First-principles data

PBE run on Pb2FeBiO6 (space group P4/mmm) finished: maximum local spin moment = 3.076 Bohr magnetons
PBEsol run on CuAu-ordered InGaSb2 (space group P-4m2, No. 115), uniaxially strained by -0.8% along [100] finished: c-axis length = 6.356 Å, theoretical density = 5.653 g/cm3, mean distance to the closest neighbouring atom = 2.702 Å, minimum distance from Ga to its nearest neighbors = 2.669 Å, maximum first-shell Ga–neighbour separation r_max = 2.674 Å, mean transverse normal strain = 0.218 %
PBEsol run on monoclinic indium disilicate (In2Si2O7) (space group C2/m, No. 12), uniaxially strained by +2.4% along [100] finished: electron effective mass = 0.35 mₑ
PET-OMat-S (machine-learned potential) run on hexagonal NbCrAlC (space group P6_3mc, No. 186) finished: C44 = 123.3 GPa, isotropic Poisson ratio (VRH) = 0.224, longitudinal wave velocity of the polycrystalline aggregate = 7.124 km s⁻¹, transverse sound velocity vt of the polycrystalline aggregate = 4.249 km s⁻¹, Debye temperature from elastic constants = 594.0 K
PBEsol run on monoclinic InGaAsP (space group Cm, No. 8), under biaxial strain of -3% in the (010) plane, other dimensions fixed finished: mean distance to the closest neighbouring atom = 2.388 Å, minimum distance from Ga to its nearest neighbors = 2.305 Å, maximum first-shell Ga–neighbour separation r_max = 2.456 Å
r²SCAN+D3(BJ) run on trigonal cadmium chloride (CdCl2) (space group P-3m1, No. 164) finished: formation energy per atom = -1.41 eV per atom [measured: CdCl2 (R-3m): formation enthalpy -391.5 kJ/mol (298 K)]
PBEsol run on orthorhombic BaPbSn2O6 (space group Amm2, No. 38) (remark: doubtful: it includes the strain energy of another functional's geometry) finished: formation energy per atom = -1.86 eV per atom
r²SCAN+rVV10 run on hexagonal Al2SeS (space group P-6m2, No. 187) finished: electron effective mass = 0.50 mₑ